Computed values

r2SCAN predicts that ZrTi<sub>4</sub>Cu [P4/mmm] has a states at the Fermi level per eV per atom of its element (Zr 4d) of 1.21, a states at the Fermi level per eV per atom of its element (Ti 3d) of 0.72 and a states at the Fermi level per eV per atom of its element (Cu 3d) of 0.077.
r2SCAN gives Zr<sub>2</sub>Co<sub>3</sub>Sn<sub>2</sub> [R3m] a states at the Fermi level per eV per atom of its element (Zr 4d) of 0.52, a states at the Fermi level per eV per atom of its element (Co 3d) of 0.80, a states at the Fermi level per eV per atom of its element (Sn 5s) of 0.013 and a states at the Fermi level per eV per atom of its element (Sn 5p) of 0.29.
r2SCAN predicts that AuGe [Fddd] has a states at the Fermi level per eV per atom of its element (Au 5d) of 0.12, a states at the Fermi level per eV per atom of its element (Ge 4s) of 0.070 and a states at the Fermi level per eV per atom of its element (Ge 4p) of 0.55.
r2SCAN gives Au<sub>5</sub>In<sub>4</sub>Ga [P1] a states at the Fermi level per eV per atom of its element (Au 5d) of 0.075, a states at the Fermi level per eV per atom of its element (In 5s) of 0.13, a states at the Fermi level per eV per atom of its element (In 5p) of 0.34, a states at the Fermi level per eV per atom of its element (Ga 4s) of 0.11 and a states at the Fermi level per eV per atom of its element (Ga 4p) of 0.36.
r2SCAN gives Ba<sub>3</sub>Ag<sub>2</sub>Zn<sub>9</sub> [Immm] a states at the Fermi level per eV per atom of its element (Ba 5d) of 1.09, a states at the Fermi level per eV per atom of its element (Ag 4d) of 0.042 and a states at the Fermi level per eV per atom of its element (Zn 3d) of 0.007.
r2SCAN predicts that Hf<sub>3</sub>Pd<sub>4</sub>Zn<sub>4</sub> [Immm] has a states at the Fermi level per eV per atom of its element (Hf 5d) of 1.19, a states at the Fermi level per eV per atom of its element (Pd 4d) of 0.27 and a states at the Fermi level per eV per atom of its element (Zn 3d) of 0.011.
r2SCAN+rVV10 gives SrSbAs [Pm] a states at the Fermi level per eV per atom of its element (Sr 4d) of 0.006, a states at the Fermi level per eV per atom of its element (Sb 5s) of 0.002, a states at the Fermi level per eV per atom of its element (Sb 5p) of 0.015, a states at the Fermi level per eV per atom of its element (As 4s) of 0.002 and a states at the Fermi level per eV per atom of its element (As 4p) of 0.015.
r2SCAN gives Ra<sub>3</sub>CoN<sub>3</sub> [P6<sub>3</sub>/m] a states at the Fermi level per eV per atom of its element (Ra 6d) of 0.27, a states at the Fermi level per eV per atom of its element (Co 3d) of 1.03 and a states at the Fermi level per eV per atom of its element (N 2p) of 0.64.
r2SCAN predicts that Sc<sub>3</sub>NiC<sub>4</sub> [Immm] has a states at the Fermi level per eV per atom of its element (Sc 3d) of 0.26, a states at the Fermi level per eV per atom of its element (Ni 3d) of 0.37 and a states at the Fermi level per eV per atom of its element (C 2p) of 0.11.
r2SCAN gives Sc<sub>4</sub>MnRh<sub>5</sub> [P4/mmm] a states at the Fermi level per eV per atom of its element (Sc 3d) of 0.19, a states at the Fermi level per eV per atom of its element (Mn 3d) of 0.15 and a states at the Fermi level per eV per atom of its element (Rh 4d) of 0.14.
r2SCAN gives Ir<sub>3</sub>Zn<sub>7</sub> [C2/m] a states at the Fermi level per eV per atom of its element (Ir 5d) of 0.39 and a states at the Fermi level per eV per atom of its element (Zn 3d) of 0.008.
r2SCAN gives Fe<sub>2</sub>Rh<sub>3</sub>Pd<sub>3</sub> [Pmmm] a states at the Fermi level per eV per atom of its element (Fe 3d) of 0.32, a states at the Fermi level per eV per atom of its element (Rh 4d) of 1.03 and a states at the Fermi level per eV per atom of its element (Pd 4d) of 0.58.